FeLiP (P4/nmm, no. 129) / PBE / density of states N(E) averaged over approximately E_F ± 0.4 eV 0.499 states/eV per atom
Al2Cl4CrMnO4 (Fmm2, no. 42), nanosheet, 1 layer / LDA+U / magnetization M 0.58 μB per atom
SnSi3 (Fmm2), (010) surface, 14.5 Å film, hydrogen-capped / HSE06@PBE / electron affinity (EA) 3.65 eV
hcp Hf(10-10) (P6_3/mmc, no. 194), 16.6 Å film / MACE-MPA-0 (machine-learned potential) / γ_surf 1.83 J/m²
In3GaSe5S (P1) / PBE / enthalpy of mixing ΔH_mix from the R3 end members In3GaS6 and In3GaSe6 3.196 meV per atom
WC-type NV(11-20), 6.8 Å film / WC / density of states N(E) averaged over approximately E_F ± 0.2 eV 0.659 states/eV per atom
Ni3Sn(0001) (P6_3/mmc, no. 194), 4.3 Å film / optB88-vdW / work function 4.70 eV
ordered SrHf0.5Zr0.5O3 (I4/m, no. 87) / PBEsol / theoretical bandgap 3.85 eV
MgPb2SeTe2(110) (I4mm, no. 107), 6.3 Å film / r2SCAN / average nearest-neighbour interatomic distance 2.829 Å / geometric slab thickness excluding atomic radii 3.511 Å / minimum nearest-neighbour distance 2.679 Å
CuInP2Se6 (P-31c), sheet, 1 layer / PBEsol+D3(BJ) / ionization energy 4.97 eV
GeMo2Si5V(010) (Cm, no. 8), 9.0 Å film / LDA / density of states N(E) averaged over approximately E_F ± 0.2 eV 0.678 states/eV per atom / spin polarisation in the vicinity of the Fermi level -0.88 % / largest local spin magnetic moment μ_spin 0.236 μB
Mg5O7Zn2 (C2/m, no. 12), neutral V_O (next to 5 Mg and 1 Zn), 56-atom cell, from the pure elements / r²SCAN+D3(BJ)-ATM / E_f 6.62 eV